Computed values

DFT-r2SCAN gives AgInHfS3(110) surface (Cmcm) (7.0 Å film) a mean distance to the closest neighbouring atom of 2.477 angstrom, a slab thickness d between the centres of the outermost atoms of 6.206 angstrom and a smallest interatomic separation of 2.358 angstrom.
DFT-r2SCAN predicts that the (100) surface of Pd4Au4Ag (I4/mmm) (4.2 Å film) has a mean distance to the closest neighbouring atom of 2.754 angstrom, a slab thickness d between the centres of the outermost atoms of 2.814 angstrom and a smallest interatomic separation of 2.598 angstrom.
DFT-r2SCAN gives MgRu2Ge2(100) surface (I4/mmm) (4.2 Å film) a mean distance to the closest neighbouring atom of 2.487 angstrom, a slab thickness d between the centres of the outermost atoms of 2.936 angstrom and a smallest interatomic separation of 2.441 angstrom.
DFT-HSE06 predicts that the (100) surface of Ca3HfZr2N6 (C2/m) (14.1 Å film) has a mean distance to the closest neighbouring atom of 2.244 angstrom, a slab thickness d between the centres of the outermost atoms of 12.01 angstrom and a smallest interatomic separation of 2.088 angstrom.
r2SCAN+D3(BJ) predicts that a sheet of ZrTe (P4/nmm) (3 layers) has a mean distance to the closest neighbouring atom of 2.940 angstrom, a thickness excluding van der Waals radii of 18.39 angstrom and a mean interlayer spacing ⟨d⟩ of 7.064 angstrom.
DFT-r2SCAN predicts that Ca2Pd(10-10) surface (P-62m) (13.6 Å film) has a mean distance to the closest neighbouring atom of 2.943 angstrom, a slab thickness d between the centres of the outermost atoms of 12.56 angstrom and a smallest interatomic separation of 2.761 angstrom.
DFT-r2SCAN predicts that Sr2LaRh(11-20) surface (R3m) (10.4 Å film) has a mean distance to the closest neighbouring atom of 2.874 angstrom, a slab thickness d between the centres of the outermost atoms of 9.367 angstrom and a smallest interatomic separation of 2.519 angstrom.
DFT-r2SCAN gives the (100) surface of SrMgZnGe2 (I-4m2) (10.9 Å film) a mean distance to the closest neighbouring atom of 2.724 angstrom, a slab thickness d between the centres of the outermost atoms of 9.378 angstrom and a smallest interatomic separation of 2.506 angstrom.
DFT-r2SCAN gives the (100) surface of BaAg2Bi2 (P4/nmm) (9.9 Å film) a mean distance to the closest neighbouring atom of 3.005 angstrom, a slab thickness d between the centres of the outermost atoms of 8.163 angstrom and a smallest interatomic separation of 2.850 angstrom.
DFT-r2SCAN predicts that Ba2AgAuAs2(11-20) surface (P-6m2) (9.1 Å film) has a mean distance to the closest neighbouring atom of 2.773 angstrom, a slab thickness d between the centres of the outermost atoms of 7.005 angstrom and a smallest interatomic separation of 2.497 angstrom.
DFT-r2SCAN predicts that Zn2Cr3O8(100) surface (C2/m) (14.2 Å film) has a mean distance to the closest neighbouring atom of 1.859 angstrom, a slab thickness d between the centres of the outermost atoms of 12.29 angstrom and a smallest interatomic separation of 1.809 angstrom.
DFT-r2SCAN predicts that ordered Ta0.25Nb0.75As0.5P0.5(010) surface (Cm) (8.4 Å film) has a mean distance to the closest neighbouring atom of 2.485 angstrom, a slab thickness d between the centres of the outermost atoms of 6.977 angstrom and a smallest interatomic separation of 2.389 angstrom.
DFT-PBEsol predicts that a (010) film of Ag2Cu2TeO6 (about 9 Å thick (on the ordered crystal's own axes), with Cr for the outermost Cu) has a mean distance to the closest neighbouring atom of 1.995 angstrom, a thickness excluding van der Waals radii of 7.219 angstrom and a nearest-neighbor distance between a substituted site and the rest of the film of 1.830 angstrom.
DFT-r2SCAN gives MoSn2O6(001) surface (P4_2/mnm) (14.6 Å film) a mean distance to the closest neighbouring atom of 1.968 angstrom, a slab thickness d between the centres of the outermost atoms of 13.14 angstrom and a smallest interatomic separation of 1.738 angstrom.
DFT-PBEsol predicts that a (001)-oriented slab of Fe3Co4 (about 10 Å thick ({100} on the underlying cubic axes), with Pd for the outermost Co) has a mean distance to the closest neighbouring atom of 2.474 angstrom, a thickness excluding van der Waals radii of 9.035 angstrom and a nearest-neighbor distance between a substituted site and the rest of the film of 2.580 angstrom.
DFT-r2SCAN predicts that Pd2NiTe2(010) surface (Ibam) (11.3 Å film) has a mean distance to the closest neighbouring atom of 2.590 angstrom, a slab thickness d between the centres of the outermost atoms of 9.115 angstrom and a smallest interatomic separation of 2.530 angstrom.
HSE06+D3 predicts that a sheet of Mg2BrI3 (Pm) (3 layers) has a mean distance to the closest neighbouring atom of 2.806 angstrom, a thickness excluding van der Waals radii of 17.43 angstrom and a mean interlayer spacing ⟨d⟩ of 7.016 angstrom.
DFT-r2SCAN gives InGa2As3(110) surface (C222_1) (5.5 Å film) a mean distance to the closest neighbouring atom of 2.511 angstrom, a slab thickness d between the centres of the outermost atoms of 5.505 angstrom and a smallest interatomic separation of 2.418 angstrom.
DFT-r2SCAN gives the (010) surface of Pd2AsTe (P21/c) (9.7 Å film) a mean distance to the closest neighbouring atom of 2.516 angstrom, a slab thickness d between the centres of the outermost atoms of 8.772 angstrom and a smallest interatomic separation of 2.419 angstrom.
r2SCAN+rVV10 gives a two-dimensional crystal of 2H-CdI2 (3 layers) a mean distance to the closest neighbouring atom of 3.001 angstrom, a thickness excluding van der Waals radii of 17.35 angstrom and a mean interlayer spacing ⟨d⟩ of 6.946 angstrom.
DFT-r2SCAN gives La3CoAl3Sn2(10-10) surface (P-62m) (12.8 Å film) a mean distance to the closest neighbouring atom of 2.774 angstrom, a slab thickness d between the centres of the outermost atoms of 11.26 angstrom and a smallest interatomic separation of 2.626 angstrom.
DFT-PBEsol predicts that the (010) surface of NiSbO2 (C2221) (8.4 Å film) has a mean distance to the closest neighbouring atom of 1.932 angstrom, a slab thickness d between the centres of the outermost atoms of 7.750 angstrom and a smallest interatomic separation of 1.823 angstrom.
DFT-r2SCAN gives the (101) surface of La4YGa5 (P4/mmm) (3.6 Å film) a mean distance to the closest neighbouring atom of 2.954 angstrom, a slab thickness d between the centres of the outermost atoms of 4.034 angstrom and a smallest interatomic separation of 2.852 angstrom.
DFT-r2SCAN predicts that CaRhSb2(100) surface (P4/nmm) (8.6 Å film) has a mean distance to the closest neighbouring atom of 2.770 angstrom, a slab thickness d between the centres of the outermost atoms of 7.024 angstrom and a smallest interatomic separation of 2.524 angstrom.